Simulation summary

triclinic ordered Hf₀.₇₅Ti₀.₂₅O₂ in P-1, no. 2, (010) slab, top layer 2 O, then 2 O and 2 Hf, from the bulk band edges | r2SCAN meta-GGA | electron affinity (EA) 4.27 eV
monoclinic Sb₃AsSe₆ in P2₁/m, no. 11, (001) slab, top layer Se, then Sb and Se, from the bulk band edges | r²SCAN+rVV10 | electron affinity (EA) 4.70 eV
monoclinic MgSiAsP in Cc, no. 9, (010) slab, top layer P, then Si, from the bulk band edges | r2SCAN meta-GGA | electron affinity (EA) 3.97 eV
orthorhombic Sr₂SiO₄, (010) slab, top layer O, then Sr₂SiO₂, from the bulk band edges | HSE06 hybrid DFT | electron affinity (EA) 0.17 eV
CsAuCl4 in C2/c, (001) surface, ending in half a plane of Cs over Cl, from the bulk band edges | r²SCAN+rVV10 | electron affinity (EA) 4.37 eV
rhombohedral BaNb₂O₃(PO₄)₂ in R-3c, no. 167, (01-114) slab, top layer O, then half a layer of O and O, from the bulk band edges | r2SCAN meta-GGA | electron affinity (EA) 5.14 eV
double perovskite Sr₂NiWO₆ in I4/m, no. 87, (001) slab, top layer half a layer of Sr₂O₂, then NiWO₄, from the bulk band edges | r²SCAN+U | electron affinity (EA) 0.48 eV
orthorhombic Pb₆CdTeO₁₀ in C222₁, no. 20, (011) slab, top layer O (out of CdO), then 2 Pb (out of Pb₂O₂), 2 O (out of Pb₂O₂), PbO, Cd (out of CdO) and O, from the bulk band edges | r2SCAN meta-GGA | electron affinity (EA) 3.10 eV
chalcopyrite ZnGeSb2 in I-42d, (110) surface, ending in ZnGeSb2 over ZnGeSb2, from the bulk band edges | HSE06 hybrid DFT | electron affinity (EA) 4.16 eV
tetragonal BaCuSF in P4/nmm, no. 129, (100) slab, top layer BaCuSF, then BaCuSF, from the bulk band edges | HSE06 hybrid DFT | electron affinity (EA) 0.92 eV
orthorhombic ordered Sn₀.₅Ge₀.₅Se in Pmc2₁, no. 26, (010) slab, top layer Sn, then 2 Se, from the bulk band edges | HSE06 hybrid DFT | electron affinity (EA) 3.50 eV
tetragonal RbK₂PdF₅ in P4/mbm, no. 127, (101) slab, top layer F (out of RbPdF), then F, K, K and F, from the bulk band edges | HSE06 hybrid DFT | electron affinity (EA) 2.94 eV
orthorhombic SrCu₄S₃ in Cmcm, no. 63, (010) slab, top layer Sr, then 2 S, from the bulk band edges | r2SCAN meta-GGA | electron affinity (EA) 3.08 eV
rhombohedral SrGa₂Sb₂O₇ in R32, no. 155, (10-14) slab, top layer O, then Ga, O and SbO, from the bulk band edges | HSE06 hybrid DFT | electron affinity (EA) 2.31 eV
Ag2AlBS4 in I-4, (102) surface, ending in 2 S over Ag2AlBS, from the bulk band edges | r2SCAN meta-GGA | electron affinity (EA) 3.59 eV
hexagonal SrAs in P-62m, no. 189, (11-20) slab, top layer Sr, then 2 Sr and 6 As, from the bulk band edges | r²SCAN+rVV10 | electron affinity (EA) 1.53 eV